Calculated properties

r2SCAN with HSE06 band edges predicts that GaAs(001) covered by CaGe (remark: this method failed its lab check) has an electron Schottky barrier of 0.33 eV and a hole Schottky barrier of 0.89 eV.

r2SCAN+rVV10 with HSE06 band edges predicts that the orthorhombic WTe2(001)/cubic GaP(110) contact (remark: this method failed a lab check: a barrier's change between two metals on one substrate) has an electron Schottky barrier of 0.95 eV and a hole Schottky barrier of 1.27 eV.

r2SCAN with hybrid band edges gives amorphous Ta2O5 on an InP substrate (remark: a learned potential made the glass; this method failed its lab check) an E_c(Ta2O5) - E_c(InP) of 1.889 eV and an E_v(InP) - E_v(Ta2O5) of 2.46 eV.

r2SCAN+rVV10 with HSE06 band edges gives the tetragonal Nb4N5(001)/monoclinic HgCdO2(11-1) contact (remark: this method failed a lab check: a barrier's change between two metals on one substrate) an electron Schottky barrier of -0.29 eV and a hole Schottky barrier of 2.14 eV.

r2SCAN+rVV10 with HSE06 band edges predicts that monolayer PtSe2 on Ru(0001) (remark: this method failed a lab check: a barrier's change between two contacts, against spectra) has an electron Schottky barrier of 1.135 eV and a hole Schottky barrier of 0.606 eV.

r2SCAN with HSE06 band edges gives H-terminated diamond(001) covered by NiSi2 (remark: this method failed its lab check) an electron Schottky barrier of 4.89 eV and a hole Schottky barrier of 0.40 eV.

r2SCAN+rVV10 with HSE06 band edges predicts that the cubic LaNi2(111)/hexagonal MoTe2(0001) contact (remark: this method failed a lab check: a barrier's change between two metals on one substrate) has an electron Schottky barrier of 0.32 eV and a hole Schottky barrier of 0.89 eV.

r2SCAN with HSE06 band edges predicts that Ge(110) covered by Mo2B (remark: this method failed its lab check) has an electron Schottky barrier of 0.41 eV and a hole Schottky barrier of 0.24 eV.

r2SCAN+rVV10 with HSE06 band edges predicts that Ta(110)/Al2O3(0001) (corundum structure) has an electron Schottky barrier of 4.12 eV.

r2SCAN with HSE06 band edges predicts that Si(111) covered by Ta2Si, with Ge segregated at the interface (remark: this method failed its lab check) has an electron Schottky barrier of 0.52 eV and a hole Schottky barrier of 0.60 eV.

r2SCAN+rVV10 with HSE06 band edges predicts that Fm-3m Ag(111) on R-3c IrF3(0001) (remark: this method failed a lab check: a barrier's change between two metals on one substrate) has an electron Schottky barrier of 1.98 eV and a hole Schottky barrier of 1.25 eV.

r2SCAN+rVV10 with HSE06 band edges gives 1L PtTe2/CoSi2(111) (remark: this method failed a lab check: a barrier's change between two contacts, against spectra) an electron Schottky barrier of 0.867 eV and a hole Schottky barrier of -0.215 eV.